Crystal; System; Method; Remark; Result
chlorine-terminated silicon (100) in the 2×1 reconstruction (one Cl at each end of every dimer); recoil ejection of Cl from the surface, kick 25° from the outward normal at a random open azimuth to the Cl atom, which has 1 Cl-Si bond to the surface and is outermost, 1.18 nm² cell at 0 K, one trajectory after a recoil of 5.119 eV; r2SCAN molecular dynamics; -; "vertical rise Δz of Cl at 12.07 fs 0.54 Å; vertical rise Δz of Cl at 25.04 fs 1.02 Å; vertical rise Δz of Cl at 44.82 fs 1.57 Å; vertical rise Δz of Cl at 67.36 fs 2.04 Å; vertical rise Δz of Cl at 95.19 fs 2.52 Å"
gaseous RuCp(CO)2⁻; singlet, anion of: dicarbonyl(cyclopentadienyl)ruthenium; ωB97X-D3(BJ); -; "net atomic charge of ruthenium in the Hirshfeld scheme 0.12 e; Hirshfeld partial charge on the cyclopentadienyl (Cp) ligand -0.46 e; q_Hirshfeld per CO ligand -0.33 e"
gas-phase reaction NH3 + SiH(OSiH3)3 → H2 + Si(NH2)(OSiH3)3; "second reactant: a molecular model of a hydride; surface modeled: silica"; ωB97M-V//ωB97X-D3(BJ); -; "Eckart tunnelling correction κ for the highest-energy TS at 100 °C 1.8; Eckart tunnelling correction κ for the highest-energy TS at 200 °C 1.4; Eckart tunnelling correction κ for the highest-energy TS at 300 °C 1.3; Eckart tunnelling correction κ for the highest-energy TS at 400 °C 1.2"
free-standing TiO2(100) thin film (rutile, P42/mnm, 6 cation layers); 2×2 slab model with a 54 Å² cross section, 3 NH3 added to each of its two faces; one-shot HSE06 on r2SCAN+rVV10 orbitals and geometries; "not checked against measurements; sensitive to the arrangement of H; one-shot gaps come out too wide in this compound; the k-mesh can miss a band edge"; electron affinity E_vac − EC (bulk EC, avg. of both faces) 1.71 eV
the reaction CH2CHCH* → CHCHCH* + H* on Cu(111); -; r2SCAN+rVV10//rev-vdW-DF2; not checked against measurements; reaction energy E_rxn, non-interacting separate adsorbates 0.32 eV
the gas-phase reaction Al(iPr-amd)I2 → Al(CH3)I2 + CH3CH(CH3)NC(CH3)NCHCH3; iPr-amd: N,N'-diisopropylacetamidinate; transition-state theory on PBE0-D3(BJ) with Lindemann falloff; "the same calculation in ωB97M-V missed its lab check on main-group rates; the saddle lies below the separated products; a bond opens before this saddle, over an unknown barrier"; log10 of the upper limit to the rate constant in s⁻¹ at 300 °C in 100 Pa of N2 -11.0
polar orthorhombic (Pca21) HfO2 with Ta on 6.25% of the cation sites and N on 3.12% of the anion sites; stress-free, one quasi-random Hf30Ta2O62N2 cell; DFT (LDA); not checked against measurements; "polycrystalline bulk modulus in the Hill approximation 241 GPa; GH 121 GPa"
gas-phase dissociation PhPO3H2⁻ → Ph⁻ + PO(OH)2; parent molecule: phenylphosphonic acid; ωB97M-V//ωB97X-D3(BJ); "not checked against measurements; the ion is at best metastable"; E_diss at 0 K 3.21 eV
monoclinic gallium(III) oxide; S–Be defect pair (S_O–Be_Ga), charge +3, at a 6-fold site of Ga and a 4-fold site of O, C1 but nearly Cs symmetry, local vibrational mode: the 3rd highest of 3; DFT-r2SCAN; "its lab check passed, but had no case like this; the structure may be metastable in r2SCAN; may lie within the host's longitudinal optical band"; "harmonic vibrational wavenumber 854 cm-1; harmonic wavenumber ω for the ³⁴S-labeled defect (³⁴S replacing its own ³²S) 853 cm-1; harmonic wavenumber after ¹⁶O → ¹⁸O isotopic substitution of one oxygen atom 1.58 Å from the defect's beryllium 841 cm-1"
amorphous InGaZnO4 quenched at 270 K/ps; "O atom (bonded to 3 In and 1 Ga; 2.97 Å from the defect) at interstitial H (charge -1; as a hydroxyl; nearest metals Ga at 2.5 Å, Ga at 2.6 Å, Zn at 2.6 Å, In at 2.7 Å and Ga at 2.8 Å)"; DFT-r2SCAN; "not checked against measurements; a learned potential made the glass; it may ionize in a larger cell; metals trap two of the electrons, and in HSE06 such forms are almost never as stable as charge +1; includes a lasting rearrangement of the glass; without the cell's charged background, about 0.2 eV higher per unit of positive charge; with the core hole its sign may differ"; "O 1s binding energy shift in the initial-state approximation, relative to the O mean in the pristine film 0.36 eV; O 1s binding energy shift without final-state effects, relative to the same atom in the absence of the defect 0.01 eV"
chlorine atom replacing oxygen in a free-standing BiOCl monolayer; -; r2SCAN+rVV10 + SOC; "the same atoms are lower as another defect; such values missed their lab check"; "ε(+/0) − Ev 2.41 eV; donor ionization energy (+/0) 0.44 eV; position of the +1/0 defect transition level relative to E_vac -5.33 eV; acceptor ionization energy (0/−) 3.00 eV; Ec − ε(0/−) -0.16 eV; position of the 0/-1 defect transition level relative to E_vac -4.73 eV"
gas-phase oxidative addition RhCp + SiH2Cl2 → RhH(SiHCl2)Cp; -; PBE0-D3(BJ)//ωB97X-D3(BJ); the same calculation in ωB97M-V missed its lab check on transition metals' reaction enthalpies; reaction enthalpy ΔHr (298 K) -218.1 kJ mol⁻¹
gas-phase reaction SbMe2(NHtBu) → SbMe2 + NHtBu; -; ωB97M-V//PBE0-D3(BJ); not checked against measurements; "enthalpy of bond dissociation at 298 K 249.7 kJ mol⁻¹; reaction Gibbs free energy at 298 K and 1 bar 194 kJ mol⁻¹; reaction Gibbs free energy at 500 K and 1 bar 155 kJ mol⁻¹; reaction Gibbs free energy at 700 K and 1 bar 116 kJ mol⁻¹"
bare Ru(0001); C atom (bonded to H and 2 C, and to Ru of the surface) of intact adsorbed (benzene)(1,3-cyclohexadiene)ruthenium, coverage 0.99 per nm²; r2SCAN on r2SCAN+rVV10 geometries; "partly dissociated, with a bond stretched by over 18%; at best metastable, as a reacted form is lower"; "Bader atomic charge q(C) in the electronic ground state -0.10 e; Bader atomic charge q(C) in the core-hole final state, hole charge counted -1.12 e; adsorbate's uptake of Bader electrons in response to core ionisation (overstates the charge transfer) 0.90"
non-crystalline Ti3Al; melt-quench model; DFT-PBEsol; a learned potential made the glass; "electronic density of states at the Fermi energy 1.2 states/(eV atom); energy above the P63/mmc crystal 0.197 eV/atom"
the reaction MoF5* + AlH3* → AlH3F* + MoF4* on Mo(110); -; RPBE//rev-vdW-DF2; "a reactant or product has no intact minimum; further bonds break past the saddle"; activation barrier from reactants adsorbed at infinite separation 1.06 eV